First-principles data

| formula | symmetry | case | theory | remark | result |
|---|---|---|---|---|---|
| β-gallium sesquioxide | C2/m, No. 12 | complex of a native oxygen interstitial and a native oxygen interstitial, charge -2, atom: O with 1 O at 1.43 Å and 2 Ga at 1.89 to 2.10 Å, part of the defect | PBEsol ΔSCF on r2SCAN geometries | such values missed their lab check | O 1s XPS chemical shift vs. the mean of all oxygen sites in the defect-free crystal 0.40 eV |
| CH<sub>3</sub>CHO adsorbed on δ-Ni<sub>2</sub>Si(100) (b < a < c setting) with Ni termination | - | - | detailed balance with unit sticking on optB88-vdW//rev-vdW-DF2 | the same calculation in rev-vdW-DF2 missed its lab check on binding energies | log10 of the rate constant for desorption in s⁻¹ at 200 °C 6.8; log10 of the rate constant for desorption in s⁻¹ at 300 °C 8.4; log10 of the rate constant for desorption in s⁻¹ at 400 °C 9.5 |
| NH<sub>3</sub>-facilitated water attack on cluster-modeled InAs (In(OH)<sub>2</sub>(H<sub>2</sub>O)-AsH<sub>2</sub>) with In-As bond rupture in an aqueous medium | - | 3 extra explicit H2O, [etchant] = 1 M, incoming ligand coordinates to the metal first | LC-ωPBE-D3(BJ)/SMD//B3LYP-D4 | this method missed its lab check; in ωB97M-V/SMD it lies below a neighboring minimum, so is no barrier from that side; includes the metal's uptake of water; the metal may hold too few waters | Gibbs free energy change at 25 °C on going from the separated reactants to transition state 4 (breaking of the In-As bond) 30.0 kJ/mol |
| InGaZnO<sub>4</sub> (amorphous) | - | nearest metal to an H on metal at an O vacancy holding one H (charge +1) | HSE06 ΔSCF on r2SCAN geometries | not checked against measurements; a learned potential made the glass; some sites aren't minima in HSE06; some sites include a lasting rearrangement of the glass | 1σ scatter in ΔE<sub>B</sub>(In 3d) over 9 sites where the atom is In 0.28 eV; 1σ scatter in ΔE<sub>B</sub>(Zn 2p) over 17 sites where the atom is Zn 0.37 eV |
| diamond cubic elemental silicon | Fd-3m, No. 227 | complex of nitrogen at an interstitial site and arsenic on a lattice site, charge +1, spin 1/2, about C1 symmetry, nucleus: Si with 4 Si at 2.37 to 2.46 Å, 3.3 Å from the atom with the most spin | HSE06 | this charge is never the stable one; the isotropic part lacks core polarization | eigenvalue of A(²⁹Si) closest to zero -96.6 MHz; median-magnitude eigenvalue of A(²⁹Si) -105 MHz; largest-magnitude principal component of A(²⁹Si) -113 MHz |
| β-Si3N4(0001) with 6.0 NH2 and 6.0 NH per nm² | - | reaction N-SiH(NMe2)2* + NH3 → N-SiH(NH2)(NMe2)* + HNMe2 (co-reactant's ligand exchange; following N-H* + SiH(NMe2)3 → N-SiH(NMe2)2* + HNMe2; the grafted Si is bonded to one NH of the surface), 1.50 nm² cell | r2SCAN+rVV10 | - | d(H–N) at the TS (bond formed) 1.36 Å; d(Si–N) at the TS (bond formed) 1.90 Å; R(N-H) in the transition-state geometry, bond broken 1.23 Å; R(Si-N) in the transition-state geometry, bond broken 2.04 Å; lower bound on the TS imaginary frequency 1143 cm^-1 |
| gaseous NiHI | - | - | PBE0-D3(BJ) | - | d(Ni-H), centre to ligand 1.508 Å; d(Ni-I), centre to ligand 2.420 Å; IAO atomic charge at the Ni centre 0.92 e; QTAIM charge on the central Ni 0.75 e |
| amorphous indium gallium zinc oxide with an atomic ratio of In:Ga:Zn = 1:1:4 | - | O atom (bonded to 1 In and 3 Zn at 1.89 to 2.38 Å), quenched structure 1, no defects | LAK on r2SCAN geometries | such values missed their lab check; a learned potential made the glass | nuclear quadrupole coupling constant C_Q of ¹⁷O 2.44 MHz |
| W(CO)<sub>6</sub>/h-BN (freestanding monolayer) | - | adsorbed without dissociation, 0.74/nm² | r2SCAN+rVV10 | - | surface distortion energy 0.00 eV; E<sub>def</sub>(adsorbate) 0.01 eV; adsorbate-slab interaction energy, excluding deformation energies -0.40 eV; nonlocal dispersion contribution to the adsorption energy -0.29 eV |
| 3C-gallium monophosphide | - | gallium vacancy, charge -1, spin 1, about C3v symmetry, nucleus: Ga with 4 P at 2.36 to 2.37 Å, 4.58 Å from the atom with the most spin, mean of 6 alike | HSE06 | - | Voronoi atomic spin population ρ -0.001 electrons; integrated s spin density inside the atomic PAW sphere -0.001 electrons; p contribution to the site's PAW-sphere spin magnetisation -0.002 electrons; atomic d spin population ρ<sub>d</sub> (PAW sphere) 0.001 electrons |
| InCl<sub>3</sub> on H-precovered Ru(0001) at one monolayer, H in fcc hollows | - | adsorbed without dissociation, 0.99/nm² | vdW-DF2 | not checked against measurements; counts from the monomer, though the vapour can be largely dimers | E<sub>ad</sub> (negative values indicate attraction to the surface) -0.66 eV |
| amorphous indium gallium zinc oxide with an atomic ratio of In:Ga:Zn = 2:1:2 | - | Zn atom (bonded to 4 O; 3.49 Å from the defect) at an O vacancy holding one H (charge +1; as H on metal; the missing O was bonded to 2 In and 2 Zn; nearest metals Zn at 1.8 Å, Zn at 1.9 Å, In at 2.2 Å, In at 2.6 Å and Ga at 3.4 Å) | r2SCAN | not checked against measurements; a learned potential made the glass; without the cell's charged background, about 0.2 eV higher per unit of positive charge; with the core hole its sign may differ | ΔE<sub>B</sub>(Zn 1s, initial state) with respect to the pristine-film Zn average -0.16 eV; Zn 1s binding energy shift without final-state effects, relative to the same atom in the absence of the defect -0.01 eV |
| surface step N<sub>2</sub>H<sub>4</sub>* + O* → NH<sub>2</sub>NH* + OH* on the (321) face of molybdenum | - | - | harmonic transition-state theory on optB88-vdW//rev-vdW-DF2 | the same calculation in rev-vdW-DF2 missed its lab check on barriers; the barrier may be too low, as DFT didn't follow the whole path | log10 of the forward reaction rate per site in s⁻¹ at unit coverages and 200 °C 9.0; log10 of the forward reaction rate per site in s⁻¹ at unit coverages and 300 °C 9.6; log10 of the forward reaction rate per site in s⁻¹ at unit coverages and 400 °C 10.0; log10(k<sub>rev</sub>/s⁻¹) at 300 °C, per site at unit coverages 6.3 |
| Mg_i in amorphous GeO<sub>2</sub> | - | in charge state +2, E<sub>F</sub> = (E<sub>VBM</sub> + E<sub>CBM</sub>)/2, averaged over the most favourable site per cell | r2SCAN | not checked against measurements; a learned potential made the glass | heat of solution relative to bulk Mg -3.75 eV; solution energy relative to a free magnesium atom -5.46 eV |
| RhAl (rhodium aluminide) | Pm-3m, No. 221 | boron at an interstitial site, ground-state configuration, B adjacent to 2 Rh and 4 Al, for B<sub>2</sub>H<sub>6</sub> reacting to give dissolved B and free H<sub>2</sub> | r2SCAN+rVV10 on rescaled r2SCAN geometries | not checked against measurements | solution energy E<sub>sol</sub> excluding zero-point energy 4.14 eV; energy of solution corrected for zero-point vibrations using r2SCAN frequencies 3.82 eV |
| SiCl<sub>4</sub> adsorption complex on an isolated two-dimensional MoS<sub>2</sub> single layer | - | adsorbed without dissociation, 0.72/nm² | RPA@PBEsol//r2SCAN+rVV10 | not checked against measurements | E<sub>ad</sub> (negative values indicate attraction to the surface) -0.33 eV |
| interstitial F in a stack of orthorhombic Hf0.5Zr0.5O2 between TiN(111) electrodes with 5.6 more O per nm² | - | in the electrode, 1.6 Å from interface 1, 6.3×10¹³ cm⁻² | LAK | one site in one model; the defect moves or rebonds away from this site; not checked against measurements | E<sub>f</sub>(E<sub>F</sub>,electrode) relative to molecular F<sub>2</sub> -1.20 eV |
| RuSi (ruthenium monosilicide) | Pm-3m, No. 221 | native silicon interstitial | r2SCAN + defect scattering theory | not checked against measurements; may not be converged with the cell's size | Δρ<sub>0</sub>/c in the dilute limit 18.1 μΩ cm per at.% |
| wurtzite GaN with Ca on 12.5% of the cation sites and Zr on 12.5% of the cation sites | - | stress-free, one quasi-random Ga36Ca6Zr6N48 cell | r2SCAN | not checked against measurements | c-axis longitudinal speed of sound under open-circuit conditions 6.88 km/s |
| hydroxylated wurtzite ZnO(0001), with 5.6 bridging OH per nm² | - | reaction SiMe3(NMe2) → SiMe3* + NMe2* (SiMe3(NMe2) = (dimethylamino)trimethylsilane), 1.08 nm² cell | r2SCAN+rVV10 | this method missed its lab check on barriers; the polar slab has an unscreened field; the saddle may be that of another motion | energy of the transition state with respect to the separated reactants -0.38 eV |
| Cl-covered Ge(001)-2×1 | - | reaction C (second layer) + Ge (top layer) → C (top layer) + Ge (second layer) (direct exchange between the top two layers; the two bonded atoms swap places directly, with no adatom or vacancy to help), periodic surface cell, 2.56 nm² | r2SCAN+rVV10 | - | E<sub>ZPE</sub>(TS) − E<sub>ZPE</sub>(initial state) -0.02 eV; change in the calculated reaction energy on including ZPE 0.01 eV |
| Pd(111) with adsorbed MoO<sub>2</sub>Cl<sub>2</sub> and no other surface species or termination layer | - | coverage 0.95 per nm², reacted: split into MoO2Cl (on Pd) and Cl (on Pd), 1 Mo-Cl bond opened | r2SCAN+rVV10 | this method missed its lab check; other products may be lower | reactive adsorption energy from the gas (negative if exothermic) -2.31 eV |
| amorphous In-Ga-Zn oxide (In:Ga:Zn = 1:3:6) | - | O atom (bonded to 2 Ga and 1 Zn; 2.95 Å from the defect) at an O vacancy holding one H (charge +1; as H on metal; the missing O was bonded to 1 In, 1 Ga and 1 Zn; nearest metals Ga at 2.0 Å, Zn at 2.3 Å, In at 2.7 Å, Zn at 3.3 Å and Zn at 3.5 Å) | HSE06 on r2SCAN geometries | such values missed their lab check; a learned potential made the glass; includes a lasting rearrangement of the glass | nuclear quadrupole coupling constant C_Q of ¹⁷O 5.32 MHz |
| m-zirconium(IV) oxide | - | complex of hydrogen at an interstitial site and zirconium-site magnesium, charge -1, C1 symmetry, local vibrational mode: the highest of 2, mainly a stretch of O-H | r2SCAN | - | fraction of the mode's kinetic energy localized on the defect's H atom 0.94; mode kinetic energy fraction on O at 0.99 Å from the defect's H 0.06 |